First-principles data

crystal & system & theory & remark & transition level above valence band of 3C-SiC (+1/0) [eV] \\
\hline
a Si dangling bond (backed by two C and one O) near the interface of SiO2 on 3C-SiC(001) & 0.8 Å into the 3C-SiC from interface 1 & HSE06 & one site in one model; this method failed its lab check & 1.74 \\